We ran ωB97M-V//r²SCAN+rVV10 on TiCl4 on the wurtzite ZnO (10-10) surface, bare (coverage 0.75 × 10¹⁴ cm⁻², molecular state) (remark: not checked against measurements; at best metastable, as a reacted form is lower in r2SCAN+rVV10) and found that its binding energy to the surface (negative if bound) is -3.40 eV.